Formula & Space group & Theory & Result \\
\hline
CN₂Si₃W₆ & P2 & r²SCAN & N–neighbour distance averaged over the 6 closest atoms 2.180 Å; C–neighbour distance averaged over the 6 closest atoms 2.173 Å \\
C₅Mo₃NTa₃ & P2 & r²SCAN & N–neighbour distance averaged over the 6 closest atoms 2.227 Å; C–neighbour distance averaged over the 6 closest atoms 2.223 Å \\
Ca₂N₂P₂SnZr & P2/m & r²SCAN & N–neighbour distance averaged over the 6 closest atoms 2.639 Å; P–neighbour distance averaged over the 6 closest atoms 2.626 Å \\